DD-PBE0 on HSE06 geometries predicts that a vacancy of Ge next to interstitial F in diamond-cubic Ge [Fd-3m] (at the measured lattice, charge -2, spin 1/2, about C1 symmetry, nucleus: Ge with 3 Ge at 2.47 to 2.54 Å and 1 F at 2.75 Å, 3.24 Å from the atom with the most spin) (remark: probably depends on the cell's size; sensitive to the k-mesh; the isotropic part lacks core polarization) has an isotropic hyperfine coupling A_iso of the ⁷³Ge nucleus of -159 MHz and a ⁷³Ge dipolar hyperfine constant T (A∥ = a_iso + 2T) of -4.53 MHz.
r²SCAN on HSE06 geometries predicts that a defect pair of P substituting for Ge and a Si vacancy (P_Ge–V_Si) in zinc blende Si0.5Ge0.5 (an ordered alloy, charge -1, spin 1, about C3v symmetry, nucleus: Ge with 4 Si at 2.40 to 2.42 Å, 4.12 Å from the atom with the most spin, mean of 6 alike) (remark: the ground state is unsure; the isotropic part lacks core polarization) has an isotropic hyperfine coupling A_iso of the ⁷³Ge nucleus of -5.15 MHz and a ⁷³Ge dipolar hyperfine constant T (A∥ = a_iso + 2T) of -0.94 MHz.
DD-PBE0 on HSE06 geometries predicts that B on Ge's site in alpha-quartz GeO2 [P3121] (charge 0, spin 1/2, about C1 symmetry, nucleus: Ge with 4 O at 1.73 to 1.78 Å, 1.78 Å from the atom with the most spin) (remark: the isotropic part lacks core polarization) has an isotropic hyperfine coupling A_iso of the ⁷³Ge nucleus of 24.4 MHz and a ⁷³Ge dipolar hyperfine constant T (A∥ = a_iso + 2T) of 0.54 MHz.
r²SCAN on HSE06 geometries gives a defect pair of Al substituting for Si and Ge substituting for Si (Al_Si–Ge_Si) in alpha-quartz SiO2 (charge 0, spin 1/2, about C1 symmetry, nucleus: Ge with 4 O at 1.71 to 1.80 Å, part of the defect, 1.8 Å from the atom with the most spin) (remark: HSE06, which gave the structure, may spread the hole too far; the isotropic part lacks core polarization) an isotropic hyperfine coupling A_iso of the ⁷³Ge nucleus of 14.6 MHz and a ⁷³Ge dipolar hyperfine constant T (A∥ = a_iso + 2T) of 0.30 MHz.
r²SCAN on HSE06 geometries predicts that the Ge–vacancy pair (Ge_Si–V_Si) in Si (charge +1, spin 1/2, about Cs symmetry, nucleus: Ge with 3 Si at 2.40 to 2.44 Å, part of the defect, 3.78 Å from the atom with the most spin) (remark: sensitive to the k-mesh; the isotropic part lacks core polarization) has an isotropic hyperfine coupling A_iso of the ⁷³Ge nucleus of -34.0 MHz and a ⁷³Ge dipolar hyperfine constant T (A∥ = a_iso + 2T) of -2.89 MHz.